DFT results

Task: estimate the PBE+D3(BJ) result for Sb substituting for Sn (site 3 of 3) in Ti2Sn3S5Se5 (P3m1) (11.1% Sb) (remark: doubtful).
Answer: total spin magnetic moment of the cell 0.223 μB and largest atomic spin magnetic moment 0.026 μB

Q: What does r2SCAN meta-GGA give for Bi substituting for Sn (site 2 of 2) in PbSn2O3 (P21/m) (1 in 8)?
A: The electronic density of states near the Fermi level (within about 0.4 eV) is 0.084 states/eV per atom.